Simulation summary

formula  symmetry  system  method  mean electron effective mass [electron masses]
Zn2SnHfO6  R3  -  LDA  0.29
monoclinic HfO2  P21/c  +3% shear strain between [010] and [001]  LMBJ  1.54